compound & system & theory & remark & result \\
\hline
the gas-phase reaction WCl5(OiPr) → WCl4(OiPr) + Cl & - & CCSD(T)//PBE0-D3(BJ) & - & bond dissociation enthalpy at 298 K 216.9 kJ/mol \\
the gas-phase reaction IrCl(PF3)2 → IrCl(PF3) + PF3 & - & ωB97M(2)//PBE0-D3(BJ) & not checked against measurements; spin-orbit coupling is treated only roughly & bond dissociation enthalpy at 298 K 281.4 kJ/mol \\
gas-phase reaction InF3(thf) → InF3 + THF & thf: tetrahydrofuran & ωB97M(2)//PBE0-D3(BJ) & this method missed its lab check & bond dissociation enthalpy at 298 K 128.7 kJ/mol \\
the gas-phase reaction Hf(NHMe)4 → Hf(NHMe)3 + NHMe & - & CCSD(T)//PBE0-D3(BJ) & not checked against measurements & bond dissociation enthalpy at 298 K 410.5 kJ/mol \\
the gas-phase reaction Ti(OH)3 → Ti(OH)2 + OH & - & r2SCAN-D4//PBE0-D3(BJ) & not checked against measurements & bond dissociation enthalpy at 298 K 496.4 kJ/mol \\
the gas-phase reaction RuCp(SiH3)(CO)2 → RuCp(SiH3)(CO) + CO & - & PBE0-D3(BJ) & this method missed its lab check & bond dissociation enthalpy at 298 K 204.0 kJ/mol; reaction entropy change at 298 K, 1 bar 158 J/(mol K) \\
gas-phase reaction Zr(nPr)(NMe2)3 → Zr(NMe2)3 + nPr & - & ωB97M-V//PBE0-D3(BJ) & not checked against measurements & bond dissociation enthalpy at 298 K 294.8 kJ/mol; G(products) − G(reactants) at 298 K and 1 bar 238 kJ/mol; G(products) − G(reactants) at 500 K and 1 bar 198 kJ/mol; G(products) − G(reactants) at 700 K and 1 bar 158 kJ/mol \\
gas-phase reaction TeMe(CF3) → TeMe + CF3 & - & PBE0-D3(BJ) & spin-orbit coupling is treated only roughly & bond dissociation enthalpy at 298 K 208.1 kJ/mol; reaction entropy change at 298 K, 1 bar 160 J/(mol K) \\
gas-phase reaction Cd(NMe2) → Cd + NMe2 & - & CCSD(T)//PBE0-D3(BJ) & not checked against measurements; a large T1 diagnostic & bond dissociation enthalpy at 298 K 6.5 kJ/mol \\
the gas-phase reaction Cu(nacnac)(OH2) → Cu(nacnac) + H2O & nacnac: N,N'-dimethyl-2,4-pentanediiminato & ωB97M-V//PBE0-D3(BJ) & this method missed its lab check & bond dissociation enthalpy at 298 K 29.8 kJ/mol; G(products) − G(reactants) at 298 K and 1 bar -3 kJ/mol; G(products) − G(reactants) at 500 K and 1 bar -27 kJ/mol; G(products) − G(reactants) at 700 K and 1 bar -51 kJ/mol \\
gas-phase reaction Se(OEt)2 → Se(OEt) + OEt & - & ωB97M(2)//PBE0-D3(BJ) & not checked against measurements & bond dissociation enthalpy at 298 K 247.6 kJ/mol \\
gas-phase reaction Si(allyl)Me3 → SiMe3 + allyl & - & ωB97M-V//PBE0-D3(BJ) & not checked against measurements & bond dissociation enthalpy at 298 K 327.1 kJ/mol; G(products) − G(reactants) at 298 K and 1 bar 277 kJ/mol; G(products) − G(reactants) at 500 K and 1 bar 242 kJ/mol; G(products) − G(reactants) at 700 K and 1 bar 207 kJ/mol \\
the gas-phase reaction SiF3(NEt2) → SiF2(NEt2) + F & - & ωB97M(2)//PBE0-D3(BJ) & - & bond dissociation enthalpy at 298 K 675.3 kJ/mol \\
gas-phase reaction YCp2I → YCp2 + I & - & ωB97M-V//PBE0-D3(BJ) & not checked against measurements & bond dissociation enthalpy at 298 K 399.5 kJ/mol; G(products) − G(reactants) at 298 K and 1 bar 360 kJ/mol; G(products) − G(reactants) at 500 K and 1 bar 332 kJ/mol; G(products) − G(reactants) at 700 K and 1 bar 303 kJ/mol \\
gas-phase reaction SnMe3(NiPr2) → SnMe3 + NiPr2 & - & ωB97M-V//PBE0-D3(BJ) & not checked against measurements & bond dissociation enthalpy at 298 K 261.5 kJ/mol; G(products) − G(reactants) at 298 K and 1 bar 204 kJ/mol; G(products) − G(reactants) at 500 K and 1 bar 164 kJ/mol; G(products) − G(reactants) at 700 K and 1 bar 126 kJ/mol \\
gas-phase reaction CoCp(C4H6) → CoCp + butadiene & C4H6: butadiene & CCSD(T)//PBE0-D3(BJ) & not checked against measurements; a large T1 diagnostic; the program warned about an electronic state & bond dissociation enthalpy at 298 K 321.5 kJ/mol \\
gas-phase reaction MgCl(NH2) → MgCl + NH2 & - & PBE0-D3(BJ) & not checked against measurements & bond dissociation enthalpy at 298 K 327.8 kJ/mol; reaction entropy change at 298 K, 1 bar 139 J/(mol K) \\
gas-phase reaction Cu(OtBu) → Cu + OtBu & - & r2SCAN-D4//PBE0-D3(BJ) & not checked against measurements & bond dissociation enthalpy at 298 K 260.0 kJ/mol \\
gas-phase reaction GeCl3(OtBu) → GeCl3 + OtBu & - & ωB97M-V//PBE0-D3(BJ) & not checked against measurements & bond dissociation enthalpy at 298 K 356.4 kJ/mol; G(products) − G(reactants) at 298 K and 1 bar 300 kJ/mol; G(products) − G(reactants) at 500 K and 1 bar 260 kJ/mol; G(products) − G(reactants) at 700 K and 1 bar 220 kJ/mol \\
gas-phase reaction Zn(CF3)Cl → ZnCl + CF3 & - & r2SCAN-D4//PBE0-D3(BJ) & the same calculation in ωB97M-V missed its lab check & bond dissociation enthalpy at 298 K 276.7 kJ/mol \\
gas-phase reaction TeI2 → TeI + I & - & ωB97M(2)//PBE0-D3(BJ) & spin-orbit coupling is treated only roughly & bond dissociation enthalpy at 298 K 149.2 kJ/mol \\
gas-phase reaction GaCl2(OSiMe3) → GaCl2 + OSiMe3 & - & ωB97M-V//PBE0-D3(BJ) & not checked against measurements & bond dissociation enthalpy at 298 K 427.4 kJ/mol; G(products) − G(reactants) at 298 K and 1 bar 372 kJ/mol; G(products) − G(reactants) at 500 K and 1 bar 332 kJ/mol; G(products) − G(reactants) at 700 K and 1 bar 292 kJ/mol \\
gas-phase reaction Hf(NMe2)3(NEt2) → Hf(NMe2)3 + NEt2 & - & ωB97M-V//PBE0-D3(BJ) & not checked against measurements & bond dissociation enthalpy at 298 K 395.3 kJ/mol; G(products) − G(reactants) at 298 K and 1 bar 337 kJ/mol; G(products) − G(reactants) at 500 K and 1 bar 296 kJ/mol; G(products) − G(reactants) at 700 K and 1 bar 256 kJ/mol \\
gas-phase reaction InMe2(iPr) → InMe2 + iPr & - & ωB97M(2)//PBE0-D3(BJ) & not checked against measurements & bond dissociation enthalpy at 298 K 230.4 kJ/mol \\